| crystal | case | theory | remark | total intrinsic atomic orbital charge on the outer waters [e] |
|---|---|---|---|---|
| [NiCl(H2O)5]2+ cation in aqueous media | octahedral coordination, spin doublet | ωB97M-V/SMD//B3LYP-D4 with 12 explicit outer waters | - | 0.79 |
| [Co(C3H4N2)3(H2O)3]2+ cation in aqueous media | octahedral, quartet, ligand bound by 3 ring N, protonated at ring N ×3; ligand, in any protonation state: imidazole | ωB97M-V/SMD//B3LYP-D4 with 12 explicit outer waters | - | 0.41 |
| [NbO(H2PO4)2(OH)(H2O)2] in water | octahedral, singlet, ligand bound by 2 phosphoryl O, protonated at phosphoryl O ×4; ligand, in any protonation state: phosphate | ωB97M-V/SMD//B3LYP-D4 with 12 explicit outer waters | - | 0.40 |
| [Hf(HPO4)(H2PO4)(OH)3(H2O)]²⁻ dissolved in water | octahedral, singlet, ligand bound by 2 phosphoryl O, protonated at phosphoryl O ×3; ligand, in any protonation state: phosphate | ωB97M-V/SMD//B3LYP-D4 with 12 explicit outer waters | - | -0.43 |
| [WCl2(OH)3(H2O)]⁻(aq) | octahedrally coordinated, triplet spin state | ωB97M-V/SMD//B3LYP-D4 with 12 explicit outer waters | - | -0.19 |
| aqueous [Cu(NH2OH)3]⁺ | trigonal planar, singlet, ligand bound by 3 amine N, protonated at O on N ×3; ligand, in any protonation state: hydroxylamine | ωB97M-V/SMD//B3LYP-D4 with 12 explicit outer waters | a species may have a lower form | 0.11 |
| aqueous [In(C6H5N3)2(H2O)4]³⁺ | octahedral, singlet, ligand bound by 2 ring N, protonated at ring N ×2; ligand, in any protonation state: benzotriazole | ωB97M-V/SMD//B3LYP-D4 with 12 explicit outer waters | - | 0.79 |
| [Hf(C6H12NO3)(OH)(H2O)2] in water | capped octahedral, singlet, ligand bound by 3 alcohol O and 1 amine N; ligand, in any protonation state: triethanolamine | ωB97M-V/SMD//B3LYP-D4 with 12 explicit outer waters | - | -0.36 |
| [Zr(C2H4NO2)2(OH)3]⁻(aq) | pentagonal bipyramidal, singlet, ligand bound by 2 amine N and 2 carboxyl O; ligand, in any protonation state: glycinate | ωB97M-V/SMD//B3LYP-D4 with 12 explicit outer waters | - | -0.43 |
| aqueous [Hf(C6H8N3O2)(OH)3(H2O)] | capped octahedral, singlet, ligand bound by 1 amine N, 1 carboxyl O and 1 ring N, protonated at ring N; ligand, in any protonation state: L-histidinate | ωB97M-V/SMD//B3LYP-D4 with 12 explicit outer waters | - | -0.24 |
| aqueous [Co(C2H3O2)2(H2O)4]⁺ ion | octahedral, singlet, ligand bound by 2 carboxyl O; ligand, in any protonation state: acetate | ωB97M-V/SMD//B3LYP-D4 with 12 explicit outer waters | - | 0.39 |
| [Ru(C3H4N2)2(H2O)4]2+ cation in aqueous media | octahedral, singlet, ligand bound by 2 ring N, protonated at ring N ×2; ligand, in any protonation state: pyrazole | ωB97M-V/SMD//B3LYP-D4 with 12 explicit outer waters | - | 0.47 |
| aqueous [V(C6H4O2)(H2O)4]⁺ ion | octahedral, triplet, ligand bound by 2 phenolic O; ligand, in any protonation state: catecholate | ωB97M-V/SMD//B3LYP-D4 with 12 explicit outer waters | - | 0.41 |
| [Ba(C10H12N2O8)(H2O)2]²⁻ dissolved in water | roughly dodecahedral, singlet, ligand bound by 2 amine N and 4 carboxyl O; ligand, in any protonation state: ethylenediaminetetraacetate | ωB97M-V/SMD//B3LYP-D4 with 12 explicit outer waters | - | -0.63 |
| aqueous-phase [Ir(C6H5N3)(H2O)5]3+ | octahedral, singlet, ligand bound by 1 ring N, protonated at ring N; ligand, in any protonation state: benzotriazole | ωB97M-V/SMD//B3LYP-D4 with 12 explicit outer waters | - | 0.94 |